Calculated properties

At the PBEsol ΔSCF on r2SCAN+rVV10 geometries level, an Al atom (bonded to O and 2 C, and to F of the surface) of intact adsorbed AlMe2(OiPr) on F–Si(100)(2×1) with one Si–F bond per dimer atom (adsorption density 0.85 nm⁻²) (remark: its lab check passed, but had no case like this; its calibration, in a metal, may not carry over; at best metastable, as a reacted form is lower) shows an Al 2p3/2 core ionization energy (relative to the vacuum level of the surface with no adsorbate, calibrated using one experimental peak) of 80.13 eV.
According to ωB97M-V/SMD//B3LYP-D4, the Mo-O hydrolysis step in acidic wet etching of MoO₃ (modeled by the MoO₂(OH)-OMoO₂OH cluster) with aqueous H₃O⁺ (3 more waters included explicitly, 1 mol dm⁻³ etchant, proceeds by hydrolysis) (remark: this method missed its lab check; includes the metal's uptake of water; the metal may hold too few waters; forms with a further bridge, which can be much lower, were left out) has an E_elec(RC) rel. to isolated reactants of -67.5 kJ/mol, a TS electronic energy relative to free reactants (Mo-O bond breaking) of -31.4 kJ/mol and a product complex (PC) electronic energy relative to infinitely separated reactants of -37.9 kJ/mol.